Within DFT-r2SCAN, FeThAsN [P4/nmm, No. 129] is found to have a highest hole effective mass in any crystal direction of 13.82 m_e, a splitting between the top two valence bands at the VBM of 0.83 eV, a closest approach in energy of the next band to the lowest conduction band in the vicinity of the CBM of 0.29 eV and a minimum splitting between the top two valence bands near the VBM of 0.66 eV.

MgGaCN3 [P3m1, No. 156] was studied in DFT-r2SCAN, where its highest hole effective mass in any crystal direction equals 3.67 m_e, its splitting between the top two valence bands at the VBM equals 0.00 eV, its min[E_CB2(k) − E_CB1(k)] for k near the CBM equals 2.73 eV and its minimum splitting between the top two valence bands near the VBM equals 0.00 eV.

MnI2 [P-3m1, No. 164] was studied in r²SCAN+rVV10, where its highest hole effective mass in any crystal direction equals 5.43 m_e, its splitting between the top two valence bands at the VBM equals 0.13 eV, its closest approach in energy of the next band to the lowest conduction band in the vicinity of the CBM equals 0.00 eV and its minimum splitting between the top two valence bands near the VBM equals 0.00 eV.

Within DFT-r2SCAN, alpha-SnS is found to have a highest hole effective mass in any crystal direction of 2.38 m_e, a splitting between the top two valence bands at the VBM of 0.33 eV, a closest approach in energy of the next band to the lowest conduction band in the vicinity of the CBM of 0.64 eV, a minimum splitting between the top two valence bands near the VBM of 0.00 eV and an average in-plane electron effective mass (r2SCAN) of 0.19 m_e. Experimentally, it has a hole mass of 0.95 m_e (orthorhombic, density-of-states).

Cs2BiInBr6 [I4/m] was studied in r²SCAN+rVV10, where its highest hole effective mass in any crystal direction equals 0.15 m_e, its splitting between the top two valence bands at the VBM equals 2.73 eV, its closest approach in energy of the next band to the lowest conduction band in the vicinity of the CBM equals 0.16 eV, its minimum splitting between the top two valence bands near the VBM equals 2.63 eV and its average effective mass of the heavier carrier equals 0.21 m_e.

Within DFT-r2SCAN, ordered Mg0.5Zn0.5As2 [F222, No. 22] is found to have a highest hole effective mass in any crystal direction of 0.94 m_e, a m*_DOS,h of 0.37 m_e, a splitting between the top two valence bands at the VBM of 0.62 eV, a minimum splitting between the top two valence bands near the VBM of 0.51 eV and an average effective mass of the heavier carrier of 0.34 m_e.

cubic SnCsBr3 [Pm-3m, No. 221] was studied in r²SCAN+rVV10, where its highest hole effective mass in any crystal direction equals 0.05 m_e, its splitting between the top two valence bands at the VBM equals 3.00 eV, its closest approach in energy of the next band to the lowest conduction band in the vicinity of the CBM equals 0.00 eV, its minimum splitting between the top two valence bands near the VBM equals 3.00 eV and its largest effective mass of either carrier type along any direction equals 0.27 m_e.

Within r²SCAN+rVV10, In3Si2H2S3 [P21/m, No. 11] (remark: or more) is found to have a highest hole effective mass in any crystal direction of 50 m_e.

BiCl [C2/m, No. 12] was studied in r²SCAN+rVV10, where its highest hole effective mass in any crystal direction equals 1.03 m_e, its splitting between the top two valence bands at the VBM equals 0.27 eV, its closest approach in energy of the next band to the lowest conduction band in the vicinity of the CBM equals 0.25 eV, its minimum splitting between the top two valence bands near the VBM equals 0.17 eV and its average effective mass of the heavier carrier equals 0.44 m_e.

Within r²SCAN+rVV10, scheelite ZrGeO4 is found to have a highest hole effective mass in any crystal direction of 26.5 m_e, a splitting between the top two valence bands at the VBM of 0.00 eV, a closest approach in energy of the next band to the lowest conduction band in the vicinity of the CBM of 0.35 eV and a minimum splitting between the top two valence bands near the VBM of 0.00 eV.

stannite-type SnMnCu2Se4 was studied in DFT-r2SCAN, where its highest hole effective mass in any crystal direction equals 1.10 m_e, its splitting between the top two valence bands at the VBM equals 0.05 eV, its closest approach in energy of the next band to the lowest conduction band in the vicinity of the CBM equals 1.22 eV, its minimum splitting between the top two valence bands near the VBM equals 0.01 eV, its energy separation between the CBM and the opposite-spin conduction band edge equals 0.00 eV and its absolute VBM offset between spin channels equals 0.00 eV.

Within r²SCAN+rVV10, AgK2PBr6 [Fm-3m, No. 225] is found to have a highest hole effective mass in any crystal direction of 0.32 m_e, a splitting between the top two valence bands at the VBM of 1.21 eV, a closest approach in energy of the next band to the lowest conduction band in the vicinity of the CBM of 2.49 eV, a minimum splitting between the top two valence bands near the VBM of 1.11 eV, a largest effective mass of either carrier type along any direction of 0.32 m_e and a greater of the density-of-states masses m_de and m_dh of 0.89 m_e.

Within r²SCAN+rVV10, CaCsI3 [P63/mmc, No. 194] is found to have a highest hole effective mass in any crystal direction of 2.31 m_e, a splitting between the top two valence bands at the VBM of 0.11 eV, a closest approach in energy of the next band to the lowest conduction band in the vicinity of the CBM of 0.75 eV, a minimum splitting between the top two valence bands near the VBM of 0.02 eV, an energy separation between the CBM and the opposite-spin conduction band edge of 0.00 eV and an absolute VBM offset between spin channels of 0.00 eV.

Within r²SCAN+rVV10, Ge3Ir2Te3 [R-3] is found to have a highest hole effective mass in any crystal direction of 0.12 m_e, a splitting between the top two valence bands at the VBM of 0.97 eV, a closest approach in energy of the next band to the lowest conduction band in the vicinity of the CBM of 0.00 eV, a minimum splitting between the top two valence bands near the VBM of 0.90 eV and a largest effective mass of either carrier type along any direction of 0.41 m_e.

BaZnSi2O6 [C2/c] was studied in DFT-r2SCAN, where its highest hole effective mass in any crystal direction equals 9.17 m_e, its splitting between the top two valence bands at the VBM equals 0.21 eV, its closest approach in energy of the next band to the lowest conduction band in the vicinity of the CBM equals 1.85 eV, its minimum splitting between the top two valence bands near the VBM equals 0.04 eV, its energy separation between the CBM and the opposite-spin conduction band edge equals 0.00 eV and its absolute VBM offset between spin channels equals 0.00 eV.

Within r²SCAN+rVV10, Ba3P4 [Fdd2, No. 43] is found to have a highest hole effective mass in any crystal direction of 1.05 m_e, a splitting between the top two valence bands at the VBM of 0.31 eV, a closest approach in energy of the next band to the lowest conduction band in the vicinity of the CBM of 0.00 eV, a minimum splitting between the top two valence bands near the VBM of 0.21 eV and a hole Fermi surface complexity factor of 0.90.